DFT results

Crystal	Case	Theory	Remark	Free surface segregation energy, bulk IrAl interstitial site → IrAl fracture surface (negative when surface-bound) [eV]
B interstitial at the coincidence-site-lattice interface between IrAl(110) and O-terminated α-SiO2(0001) (quartz)	A = 1.27 nm² per solute, coincidence lattice of 10:6 surface meshes, azimuthal rotation 0°, SiO2 strained by 1.4% and -0.6%	DFT (r2SCAN)	not checked against measurements; an idealized interface, with no sites tried inside the SiO2; the partner has distorted; the host has moments that may be an artifact; the conductor would break within itself first; the fracture surfaces are metastable; the bare oxygen-rich face may have a lower form	-5.25